MgP2O4F4 (space group C2, #5), NM calculation by r2SCAN+U -> density 2.31 g/cm³
Ba2NiIrO6 (space group Fm-3m, #225) by r2SCAN meta-GGA -> density 7.96 g/cm³, energy above competing phases 13 meV/atom, cohesive energy 5.21 eV/atom
CaNiF5 (space group C2/c, #15) by r2SCAN+U -> density 3.37 g/cm³
BaCo2Se2 (space group I4/mmm, #139) by r2SCAN meta-GGA -> density 6.66 g/cm³, cohesive energy 4.11 eV/atom